Compound; Symmetry; Method; Mean atomic volume [Å^3/atom]
NaTeOF5; P1; r2SCAN+rVV10; 14.0
TiTaC2; I41/amd; r2SCAN meta-GGA; 10.6
Pd5Tl3; Pmma; r2SCAN meta-GGA; 18.5
CdGa2O4; Pnma; HSE06 hybrid DFT; 10.2